one Ti atom filling a single Co vacancy 0.7 Å beneath the Si-terminated (111) facet of CoSi₂
functional: rev-vdW-DF2
remark: this method missed its lab check on pure metals; the thin clean slab is slightly more stable with its upper planes slid
substitution energy ΔE_sub (Ti source: solid Ti, Co sink: bulk ferromagnetic Co): 0.91 eV

amorphous HfO2, one H2 molecule, at one cell's bottleneck, centred 1.46 Å from the nearest atom of the undisturbed glass, closest contact H to O 1.70 Å
functional: r2SCAN on r2SCAN+rVV10 geometries
remark: not checked against measurements; a learned potential made the glass; bonds of the glass change; for the intact gas, which may also react with the glass; the gas reacts beyond the saddle; a lower path may be missing
permeation barrier (highest point on the lowest-barrier path through the glass, relative to the free gas): 2.64 eV
Ea for diffusion (highest transition state on the easiest route through the glass vs. the most stable site): 1.94 eV

wurtzite Al₀.₈₃Sc₀.₁₇N doped with 16.7% Lu on the cation sites, cell relaxed to zero stress, single Al₃₂Sc₈Lu₈N₄₈ SQS, all units switched together via the layered hexagonal phase
functional: DFT (LDA)
remark: the same calculation in r2SCAN+rVV10 missed its lab check; real films switch at far lower fields
Ec,int from the path's maximum slope, forward direction: 12.3 MV/cm
backward-switching intrinsic Ec, from the steepest gradient of the energy–polarization path: 13.6 MV/cm

amorphous indium zinc oxide with an atomic In:Zn ratio of 1:2, O vacancy holding one H (charge 0; as H on metal; the missing O was bonded to 1 In and 3 Zn; nearest metals In at 1.9 Å, Zn at 1.9 Å, In at 2.4 Å, In at 2.6 Å and Zn at 3.2 Å)
functional: LAK on r2SCAN geometries
remark: not checked against measurements; a learned potential made the glass; it may ionize in a larger cell; this form is never the stable one in HSE06
second-moment width √M2 of the full In, Ga and H ESR hyperfine envelope: 178.5 mT
overall ESR hyperfine broadening from In, Ga and H nuclei (standard deviation σ, single dominant nucleus excluded): 5.3 mT
spin-density participation ratio normalised to a cell of about 160 atoms: 0.072

amorphous InGaZnO4 (cooled at 3 K/ps), Zn atom (bonded to 4 O; 3.65 Å from the defect) at interstitial H (charge -1; as a hydroxyl; nearest metals Zn at 2.5 Å, Ga at 2.7 Å, Ga at 2.8 Å, Zn at 2.8 Å and In at 2.9 Å)
functional: DFT (r2SCAN)
remark: not checked against measurements; a learned potential made the glass; metals trap two of the electrons, and in HSE06 such forms are almost never as stable as charge +1; without the cell's charged background, about 0.2 eV higher per unit of positive charge; with the core hole its sign may differ
initial-state ΔBE(Zn 1s) vs. the Zn mean in the defect-free film: -0.23 eV
Zn 1s binding energy shift without final-state effects, relative to the same atom in the absence of the defect: 0.08 eV

wurtzite Al₀.₇₅Sc₀.₂₅N with charge-compensating vacancies on 2.08% of cation sites and 2.08% of N sites, fully relaxed, single Al₃₅Sc₁₂N₄₇ SQS
functional: r2SCAN+rVV10
volume/cation: 22.47 Å^3
lattice parameter ratio c/a: 1.535
average internal cell parameter u, in units of c: 0.4014

aqueous conversion of [Hf(C2H5O7P2)(OH)(H2O)3] (pentagonal bipyramidal, singlet, ligand bound by 3 phosphoryl O, protonated at alcohol O and phosphoryl O) to [Hf(C2H5O7P2)(OH)(H2O)4] (dodecahedral, singlet, ligand bound by 3 phosphoryl O, protonated at alcohol O and phosphoryl O), balanced by liquid water; ligand, in any protonation state: 1-hydroxyethane-1,1-diphosphonate
functional: ωB97M-V/SMD//B3LYP-D4 with 12 explicit outer waters and a learned potential's vibrations
remark: not checked against measurements; unsure by about 10 kJ/mol
standard Gibbs energy change (ΔG°, 25 °C): 8.0 kJ mol⁻¹

CH₃(ads) on Ir(211)
functional: rev-vdW-DF2
change in zero-point energy upon adsorption: 0.11 eV
q_Bader(ads): -0.15 e
Δφ on adsorption at 1.09 nm² per adsorbate: -0.36 eV
top harmonic vibrational frequency of the adsorbed species: 3028 cm⁻¹